DFT results

gas-phase oxygen transfer Cu(hfac) + N2O → CuO(hfac) + N2, hfac: hexafluoroacetylacetonate | ωB97X-D3(BJ) (remark: spin-contaminated) | entropy of the singlet transition state relative to the separated reactants at 298 K and 1 bar -129.6 J/(mol K) | zero-point vibrational energy contribution to the enthalpy of activation from separated reactants along the singlet path -8.2 kJ mol⁻¹
orthorhombic TiSi2 (Fddd), Bi diffusion via vacancies, Si-site species + V_Si pair, cell setting a < b < c, chemical-potential range cut off by elemental precipitation or spontaneous vacancies, stability against other compounds not imposed | optB86b-vdW on r2SCAN geometries (remark: the same calculation in r2SCAN missed its lab check; diffusion in real samples may be far faster) | Ea for diffusion, equilibrium cv, Ti-rich 2.12 eV | Ea for diffusion, equilibrium cv, Si-rich 2.95 eV